First-principles data

When hafnium(IV) sulfide (#166) is calculated with PET-MAD-S 1.6+D3(BJ) (machine-learned potential), the energy difference ΔE with respect to the octahedral 1T phase is 4.16 meV/atom.